r²SCAN on r²SCAN+rVV10 geometries predicts that an isolated slab with 6 metal-atom layers built from bulk antipolar Pbca ZrO₂ in the (001) orientation (indexed on a 10.1 × 5.3 × 5.1 Å cell, bare, doped with 2 Gd for Zr and 1 O vacancy per 53 Å² cell, dopants in the second cation layer) (remark: not checked against measurements) has a ΔE_sol (host + bixbyite Gd₂O₃ → doped host + monoclinic ZrO₂) of -0.318 eV per Gd and a doping-induced shift of the dopant-side vacuum level relative to the far-side vacuum level of 1.11 eV.